First-principles data

Task: estimate the HISS result for a bromine atom occupying a selenium lattice site (site 4 of 4) in ordered PtS0.2Se0.8Te in P3m1 (site fraction 1/12).
Answer: density of states within about 0.4 eV of the Fermi level 0.278 states/eV per atom

Q: What does optPBE-vdW give for a neutral Pd-on-Ca antisite in Ca2Ir3PdGe4 in P-4m2 (30-atom cell)?
A: The density of states within about 0.4 eV of the Fermi level is 0.455 states/eV per atom.

Task: estimate the DFT-r2SCAN result for a neutral In vacancy in Y3AgIn3Ge2 in P31m (27-atom cell).
Answer: density of states within about 0.4 eV of the Fermi level 0.463 states/eV per atom

Q: What does AM05 give for In substituting for Al in Zn3Al in I4/mmm (1 in 8)?
A: The density of states within about 0.4 eV of the Fermi level is 0.319 states/eV per atom.

Q: What does DFT-r2SCAN give for a silver atom occupying a magnesium lattice site (9-fold site) in AuGa2Mg2 in C2/m (site fraction 1/12)?
A: The density of states within about 0.4 eV of the Fermi level is 0.280 states/eV per atom.

Task: estimate the BEEF-vdW result for a neutral tellurium self-interstitial in Hf3PTe3 in P2_1/m (supercell of 28 atoms).
Answer: density of states within about 0.4 eV of the Fermi level 0.387 states/eV per atom

Task: estimate the DFT-r2SCAN result for an antimony atom occupying a molybdenum lattice site (site 1 of 2) in Mo2Se8TaW in Cm (site fraction 1/4).
Answer: density of states within about 0.4 eV of the Fermi level 0.382 states/eV per atom

Q: What does DFT-HSE06 give for HfN3Ti2 in P4/nmm?
A: The density of states within about 0.4 eV of the Fermi level is 0.311 states/eV per atom.